Calculations on PtSTe in No. 216 with WC yield an arithmetic mean of the Voigt and Reuss shear moduli of 21.36 GPa, an E_VRH of 55.91 GPa, a second-order elastic constant C11 of 68.60 GPa, a second-order elastic constant C12 of 38.75 GPa and a second-order elastic constant C44 of 27.16 GPa. With PET-MAD-S 1.6 (machine-learned potential), we obtain for yttrium gallium nitride (YGaN2) in No. 115 an arithmetic mean of the Voigt and Reuss shear moduli of 42.80 GPa, an E_VRH of 116.5 GPa, a second-order elastic constant C11 of 236.4 GPa, a second-order elastic constant C12 of 70.63 GPa, a second-order elastic constant C13 of 123.3 GPa and a second-order elastic constant C33 of 156.9 GPa. With optB88-vdW, we obtain for InGaSeTe in No. 187 (remark: doubtful) an arithmetic mean of the Voigt and Reuss shear moduli of 13.83 GPa, an E_VRH of 35.25 GPa, a second-order elastic constant C11 of 60.29 GPa, a second-order elastic constant C12 of 18.43 GPa, a second-order elastic constant C13 of 12.75 GPa and a second-order elastic constant C33 of 35.21 GPa. Calculations on Hg2SeTe in No. 156 (with the lattice vectors of Cd2SeTe) with Stillinger-Weber (force field) yield an arithmetic mean of the Voigt and Reuss shear moduli of 16.02 GPa, an E_VRH of 43.13 GPa, a second-order elastic constant C11 of 68.97 GPa, a second-order elastic constant C12 of 37.24 GPa, a second-order elastic constant C13 of 33.80 GPa and a second-order elastic constant C33 of 73.36 GPa.